DFT results

compound  system  theory  remark  Arrhenius activation energy of desorption of the gaseous product (250 °C) [eV]  log10 of the rate constant of desorption of the gaseous product in s⁻¹ (250 °C)
amorphous HfO2 with 6.7 OH per 100 Å² of surface  reaction O-H* + ZnEt2 → O-ZnEt* + C2H6 (ZnEt2 = diethylzinc), in-plane cell area 1.19 nm², pressure of the gas 10 Pa  transition-state theory on optB88-vdW//r2SCAN+rVV10  not checked against measurements; one patch of a glass that a learned potential made  0.19  12.8